| Compound | Space group | Method | net magnetization [Bohr magnetons per atom] |
|---|---|---|---|
| Ge2Si | P-62m | HSE06 | 0.00 |
| Li5Ag4Sb3 | P3m1 | r2SCAN | 0.00 |